First-principles data

[RPBE on rescaled r²SCAN geometries] RuAl (Pm-3m), S trapped at a vacancy of Al (remark: not checked against measurements; the lone vacancy reconstructs, with one Ru atom moved from its own site to a site of Al): common logarithm of the vacancy content per matrix atom that puts half of the S in S–vacancy complexes at 100 °C = -64.9, common logarithm of the vacancy content per matrix atom that puts half of the S in S–vacancy complexes at 400 °C = -35.9, common logarithm of the vacancy content per matrix atom that puts half of the S in S–vacancy complexes at 800 °C = -22.5
[RPBE on rescaled r²SCAN geometries] orthorhombic TiSi2 (Fddd, #70), S bound to the Si vacancy (remark: not checked against measurements): common logarithm of the vacancy content per matrix atom that puts half of the S in S–vacancy complexes at 100 °C = -65.1, common logarithm of the vacancy content per matrix atom that puts half of the S in S–vacancy complexes at 400 °C = -36.1, common logarithm of the vacancy content per matrix atom that puts half of the S in S–vacancy complexes at 800 °C = -22.7
[r²SCAN+rVV10 on rescaled r²SCAN geometries] CoAl (Pm-3m), S trapped at a vacancy of Co (remark: not checked against measurements; run without spin, though r2SCAN would give the crystal moments; the small cell strains the interstitial, raising its energy): common logarithm of the vacancy content per matrix atom that puts half of the S in S–vacancy complexes at 100 °C = -51.2, common logarithm of the vacancy content per matrix atom that puts half of the S in S–vacancy complexes at 400 °C = -28.5, common logarithm of the vacancy content per matrix atom that puts half of the S in S–vacancy complexes at 800 °C = -18.0
[RPBE on rescaled r²SCAN geometries] cubic Ir (Fm-3m, #225), S at a vacancy trap site (remark: not checked against measurements; the small cell strains the interstitial, raising its energy): common logarithm of the vacancy content per matrix atom that puts half of the S in S–vacancy complexes at 100 °C = -54.1, common logarithm of the vacancy content per matrix atom that puts half of the S in S–vacancy complexes at 400 °C = -30.7, common logarithm of the vacancy content per matrix atom that puts half of the S in S–vacancy complexes at 800 °C = -19.9
[r²SCAN] cubic Pd (Fm-3m, #225), S at a vacancy trap site (remark: not checked against measurements; run without spin, though r2SCAN would give the crystal moments): common logarithm of the vacancy content per matrix atom that puts half of the S in S–vacancy complexes at 100 °C = -19.5, common logarithm of the vacancy content per matrix atom that puts half of the S in S–vacancy complexes at 400 °C = -11.6, common logarithm of the vacancy content per matrix atom that puts half of the S in S–vacancy complexes at 800 °C = -7.9
[PBEsol on rescaled r²SCAN geometries] cubic W (Im-3m, #229), S at a vacancy trap site (remark: not checked against measurements): common logarithm of the vacancy content per matrix atom that puts half of the S in S–vacancy complexes at 100 °C = -96.6, common logarithm of the vacancy content per matrix atom that puts half of the S in S–vacancy complexes at 400 °C = -54.1, common logarithm of the vacancy content per matrix atom that puts half of the S in S–vacancy complexes at 800 °C = -34.4